Formula, Space group, Case, Theory, Remark, Result
SiGe, Cm, "As substituting for Ge (next to 3 Ge and 1 Si), biaxial ε∥ = -1% in (10-10) ({211} in cubic indices), 16.7% As", DFT-LDA, -, calculated energy separation between the highest filled and lowest empty states 0.000 eV
CdZnO2, P3m1, "neutral Zn vacancy (site 3 of 3), 36-atom cell", DFT-LDA, "doubtful: the moment doesn't fit the electron count, so bands are partly filled on this k-mesh", calculated energy separation between the highest filled and lowest empty states 0.000 eV
CdHgTe2 (cadmium mercury telluride), P3m1, "Al substituting for Hg, Al doping level: 11.1%", vdW-DF, -, calculated energy separation between the highest filled and lowest empty states 0.000 eV
SnPtSe4 (tin platinum selenide), Imma, "Fe substituting for Pt, substituted fraction x = 1/4", r2SCAN meta-GGA, -, calculated energy separation between the highest filled and lowest empty states 0.000 eV
Sn2Si3Ge5, I-4m2, "Al substituting for Si (site 1 of 2), substituted fraction x = 1/9", GGA-PBEsol, -, calculated energy separation between the highest filled and lowest empty states 0.000 eV
GeBi2S2Te2, -, "Se substituting for S (6-fold site) in a sheet, substituted fraction x = 1/8", GGA-PBEsol, -, calculated energy separation between the highest filled and lowest empty states 0.065 eV
Sb4Te3Se3, P1, "neutral Se vacancy (site 3 of 3), 30-atom cell", r2SCAN meta-GGA, -, calculated energy separation between the highest filled and lowest empty states 0.000 eV
SnSi7 (tin silicide), Pmm2, "neutral vacancy on the Sn sublattice, 32-atom host supercell", AM05, -, calculated energy separation between the highest filled and lowest empty states 0.000 eV
Cd3Hg3S2Se4, P3m1, "neutral vacancy on the Hg sublattice (site 1 of 3), 36-atom host supercell", GGA-PBEsol, "doubtful: the moment doesn't fit the electron count, so bands are partly filled on this k-mesh", calculated energy separation between the highest filled and lowest empty states 0.000 eV
bismuth monotelluride, P-3m1, "neutral vacancy on the Bi sublattice (site 3 of 3), 36-atom host supercell", PBE+D3, -, calculated energy separation between the highest filled and lowest empty states 0.000 eV
chalcopyrite ZnSnP2, I-42d, "neutral P vacancy, 32-atom cell", HSE06 hybrid DFT, -, calculated energy separation between the highest filled and lowest empty states 0.208 eV; maximum site-projected spin moment 0.093 μ_B
Pb6SnSe7 (lead tin selenide), I4/mmm, "neutral vacancy on the Se sublattice (site 2 of 4), 28-atom host supercell", r2SCAN meta-GGA, -, calculated energy separation between the highest filled and lowest empty states 0.015 eV